Calculated properties

Crystal	Space group	Case	Theory	Result
orthorhombic NiLa₄SrS₄ (010) surface	Cmcm	no spin	PBEsol	surface energy σ 0.43 J/m2
orthorhombic La₃CTe	Pnma	-	PBEsol	net magnetization 0.00 μB/atom
rhombohedral SnTl₂B₆O₁₂	R-3	-	r2SCAN	net magnetization 0.00 μB/atom
cubic TcCeBa₂O₆	Fm-3m	-	r²SCAN+U	average volume per atom 15.2 A^3/atom
trigonal LiB₃N	P-3m1	neutral missing N atom (VN)	r2SCAN	net magnetic moment of the vacancy supercell relative to the pristine supercell 1 Bohr magnetons
Te2O5	P21	Sb on Te's site	the study of a defect (r²SCAN, against HSE06's band edges, with one trapped carrier's self-interaction removed)	defect formation energy for a midgap Fermi level, minimized over the allowed atomic chemical potentials 0.66 eV
cubic Ni₁₂VSi₃	Im-3m	-	PBEsol	calculated electronic band gap 0.00 eV
tetragonal Pt₂₆La₉B₁₀	I4/mmm	-	r2SCAN	B0 163 GPa